First-principles data

RPBE ΔSCF on r²SCAN+rVV10 geometries run on bare Mo(110), C atom (bonded to 3 H and O) of intact adsorbed SiMe3(OMe), coverage 0.89 per nm² (remark: not checked against measurements) finished: core-level C 1s binding-energy shift (relative to C bonded to 3 H and O in gaseous SiMe3(OMe), after adding the adsorbate-free surface's work function) = -1.11 eV
HSE06 ΔSCF on r²SCAN+rVV10 geometries run on a-SiO₂ (4.1 Si-CH₃/nm²), C atom (in C3H6O; bonded to O and 2 C, and to C of the surface) of reacted acetone (turned into C4H9O (with CH3 from the slab, on Si)), surface coverage 0.69 nm⁻² (remark: not checked against measurements; one small patch, and a learned potential made the glass; other products may be lower) finished: core-level C 1s binding-energy shift (relative to C bonded to O and 2 C in gaseous acetone) = -1.82 eV